DFT results

O2 on the mixed aluminum/rhodium-terminated RhAl (110) surface by detailed balance with unit sticking on optB88-vdW//rev-vdW-DF2 (remark: the same calculation in rev-vdW-DF2 missed its lab check on binding energies; some starts fell apart, so it may be short-lived) → log10 of the desorption rate constant in s⁻¹ (200 °C) -0.6, log10 of the desorption rate constant in s⁻¹ (300 °C) 2.4, log10 of the desorption rate constant in s⁻¹ (400 °C) 4.4
Al(N(CH3)2)Cl2 adsorbed on Al/Ir-terminated IrAl(110) by detailed balance with unit sticking on RPBE//rev-vdW-DF2 (remark: the same calculation in rev-vdW-DF2 missed its lab check on binding energies) → log10 of the desorption rate constant in s⁻¹ (200 °C) 6.6, log10 of the desorption rate constant in s⁻¹ (300 °C) 8.6, log10 of the desorption rate constant in s⁻¹ (400 °C) 10.0
AlH2(acac) adsorbed on Al-terminated θ-CuAl2(001), acac: acetylacetonate by detailed balance with unit sticking on optB88-vdW//rev-vdW-DF2 (remark: the same calculation in rev-vdW-DF2 missed its lab check on binding energies; the surface itself rearranges) → log10 of the desorption rate constant in s⁻¹ (200 °C) -5.5, log10 of the desorption rate constant in s⁻¹ (300 °C) -1.1, log10 of the desorption rate constant in s⁻¹ (400 °C) 2.0
MoOF adsorbed on Mo(110) by detailed balance with unit sticking on rev-vdW-DF2 (remark: this method missed its lab check on binding energies) → log10 of the desorption rate constant in s⁻¹ (200 °C) -40.6, log10 of the desorption rate constant in s⁻¹ (300 °C) -30.4, log10 of the desorption rate constant in s⁻¹ (400 °C) -23.2
HN(CH3)2 adsorbed on Ru(10-11) by detailed balance with unit sticking on rev-vdW-DF2 (remark: this method missed its lab check on binding energies) → log10 of the desorption rate constant in s⁻¹ (200 °C) 1.7, log10 of the desorption rate constant in s⁻¹ (300 °C) 4.2, log10 of the desorption rate constant in s⁻¹ (400 °C) 6.0
Al(C2H5)2(EtCp) adsorbed on Al-terminated RuAl(100) by detailed balance with unit sticking on rev-vdW-DF2 (remark: this method missed its lab check on binding energies) → log10 of the desorption rate constant in s⁻¹ (200 °C) 1.2, log10 of the desorption rate constant in s⁻¹ (300 °C) 4.5, log10 of the desorption rate constant in s⁻¹ (400 °C) 6.8
Ni(EtCp)2 adsorbed on Al/Ni-terminated NiAl(110) by detailed balance with unit sticking on rev-vdW-DF2 (remark: this method missed its lab check on binding energies) → log10 of the desorption rate constant in s⁻¹ (200 °C) 8.6, log10 of the desorption rate constant in s⁻¹ (300 °C) 10.3, log10 of the desorption rate constant in s⁻¹ (400 °C) 11.5
SiBr4 adsorbed on Si-terminated hexagonal MoSi2(10-11) by detailed balance with unit sticking on optB88-vdW//rev-vdW-DF2 (remark: the same calculation in rev-vdW-DF2 missed its lab check on binding energies) → log10 of the desorption rate constant in s⁻¹ (200 °C) 10.2, log10 of the desorption rate constant in s⁻¹ (300 °C) 11.3, log10 of the desorption rate constant in s⁻¹ (400 °C) 11.9